DFT results

r2SCAN meta-GGA gives interstitial Rh in amorphous SrTiO3 (net charge 0, mean of per-cell minimum-energy sites) (remark: this method missed its lab check; a learned potential made the glass) a nearest-neighbor distance of Rh of 2.03 angstrom.
r2SCAN meta-GGA gives an extra Rh atom in amorphous ZrO2 (charge +1, mean over cells' lowest sites) (remark: this method missed its lab check; a learned potential made the glass) a nearest-neighbor distance of Rh of 2.03 angstrom.
r2SCAN meta-GGA gives interstitial Rh in amorphous Al2SiO5 (net charge +2, mean of per-cell minimum-energy sites) (remark: this method missed its lab check; a learned potential made the glass) a nearest-neighbor distance of Rh of 1.97 angstrom.
r2SCAN meta-GGA predicts that interstitial Rh in amorphous MgSiO3 (net charge +1, mean of per-cell minimum-energy sites) (remark: this method missed its lab check; a learned potential made the glass) has a nearest-neighbor distance of Rh of 2.11 angstrom.